Calculated properties

crystal	system	method	atomic volume [A^3/atom]
rock-salt CaSe	under an applied pressure of 1 GPa	MS2	25.7